Calculated properties

LaCrP2O8 (P-3), Si substituting for P, 1 in 6; WC; calculated widest gap in the density of states around EF: 2.160 eV; calculated gap between the highest occupied and lowest unoccupied levels: 0.000 eV
ilmenite-type O3TiZn, Na_Ti defect, substitution level 1/8; HSE; calculated widest gap in the density of states around EF: 2.550 eV; calculated gap between the highest occupied and lowest unoccupied levels: 1.499 eV; net spin magnetization integrated over the cell: 3 μ_B; maximum spin magnetic moment on a single atom: 0.569 μ_B; vs experiment: undoped O3TiZn (R-3): band gap 3.1 eV